Computed values

crystal; symmetry; system; method; result
Sn₃Si₂; Imm2; +1% uniaxial deformation along [010], cell otherwise fixed; r2SCAN; "density of states within about 0.2 eV of the Fermi level 0.037 states/eV per atom; energy relative to the unstrained cell 1.005 meV/atom; uniaxial stress, positive in tension 1.115 GPa"
Hf₂CrN; Immm; constrained to the Hf₂TiN lattice; r2SCAN; "density of states within about 0.2 eV of the Fermi level 0.601 states/eV per atom; mean Fermi velocity 3.084 10⁵ m/s; spin polarisation near the Fermi level 37.77 %; largest spin moment on one atom 2.446 μB"